DFT results

La₅Pd₂Au (space group I4/mcm, no. 140), neutral vacancy on the Pd sublattice, 32-atom supercell / vdW-DF-cx / density of states within about 0.4 eV of the Fermi level 1.218 states/eV per atom